ordered Hg0.2Zn0.8S0.2Te0.8 in R3m | r2SCAN50+SOC | calculated bandgap: 2.67 eV
ordered ZrPtGe0.5Sn0.5 in R3m | WC | electron effective mass: 0.96 m₀
Cu2STe in R3m | r2SCAN+SOC | calculated bandgap: 0.00 eV
Ca3Ag2 in Immm | MS0 | volume: 29.7 Å^3/atom
MgZn4Se2STe2 in Cm | SevenNet-0 (machine-learned potential) | volume: 25.8 Å^3/atom
BaHfV2O8 in P-3m1 | hybrid DFT (HSE06) (remark: without LO-TO splitting) | top zone-centre optical mode: 1007 cm⁻¹
MnMgC2O6 in R-3 | rMGGAC | maximum site-projected spin moment: 4.629 Bohr magnetons
YLaRu2Sn2 in P4mm | MACE-MPA-0 (machine-learned potential) | elastic constant C44: 19.54 GPa | ν_VRH: 0.290 | polycrystalline P-wave velocity: 3.741 km/s | polycrystalline shear wave velocity: 2.034 km/s | elastic Debye temperature θD: 232.5 K
BaCu3O4 in Cmmm, under biaxial strain of +2% in the (010) plane | DFT-PBEsol | lowest Γ-point phonon frequency excluding acoustic modes (imaginary reported as negative): 94.88 cm⁻¹
La2Co2SnSi in P4mm | DFT (r2SCAN) | lowest Γ-point phonon frequency excluding acoustic modes (imaginary reported as negative): 91.37 cm⁻¹
BaAgZn2Ga in Imm2 | DFT (LDA) | DOS within ~0.2 eV of EF: 0.498 states/eV per atom
Heusler MnCo2Ti in Fm-3m | DFT-PBEsol | DOS within ~0.2 eV of EF: 0.526 states/eV per atom | average Fermi velocity: 2.839 10⁵ m/s | degree of spin polarisation around EF: 53.52 % | maximum site-projected spin moment: 2.990 Bohr magnetons